crystal & symmetry & functional & result \\
\hline
K₂Tl₂MnO₆ & C2/m, monoclinic & r²SCAN & mean Bader charge on potassium atoms 0.85 e; mean Bader charge on thallium atoms 1.52 e; mean Bader charge on manganese atoms 1.98 e; mean Bader charge on oxygen atoms -1.12 e \\
Na₂AcPaSe₄ & P2/m, monoclinic & r²SCAN+rVV10 & mean Bader charge on sodium atoms 0.86 e; mean Bader charge on actinium atoms 1.92 e; mean Bader charge on protactinium atoms 1.91 e; mean Bader charge on selenium atoms -1.39 e \\
SrCaPt₂Sn₄ & Amm2, orthorhombic & r²SCAN & mean Bader charge on strontium atoms 1.36 e; mean Bader charge on calcium atoms 1.40 e; mean Bader charge on platinum atoms -1.46 e; mean Bader charge on tin atoms 0.04 e \\
MoFe₃ & P4/mmm, tetragonal & r²SCAN & mean Bader charge on molybdenum atoms 0.22 e; mean Bader charge on iron atoms -0.07 e \\